{"formula": "YScAl2O6", "sg": "P-3m1", "xc": "SevenNet-l3i5 (machine-learned potential)", "incompressibility [GPa]": 179}
{"formula": "MoCoNiSi₆", "sg": "I4mm, no. 107", "xc": "MACE-MPA-0 (machine-learned potential)", "incompressibility [GPa]": 162}
{"formula": "LuBiIn₂O₆", "sg": "P3̄m1, no. 164", "xc": "MACE-MPA-0 (machine-learned potential)", "incompressibility [GPa]": 142}
{"formula": "Ga₇P₄As₃", "sg": "R3, no. 146", "xc": "GFN1-xTB (tight binding)", "incompressibility [GPa]": 64}
{"formula": "Sn₂CGe", "sg": "R3m, no. 160", "xc": "PET-MAD-S 1.6 (machine-learned potential)", "incompressibility [GPa]": 71}
{"formula": "YNi₂Si₂", "sg": "I4/mmm, no. 139", "xc": "PBEsol", "incompressibility [GPa]": 149}
{"formula": "ReSeTe", "sg": "P6₃mc, no. 186", "xc": "PBE+D3(BJ)", "incompressibility [GPa]": 46}
{"formula": "TaNb2CN2", "sg": "P-6m2", "xc": "PET-MAD-S 1.6 (machine-learned potential)", "incompressibility [GPa]": 267}